First-principles data

CoFe2Ni (Pmm2, no. 25) by PBEsol (remark: doubtful) → spin polarisation near the Fermi level -22.79 %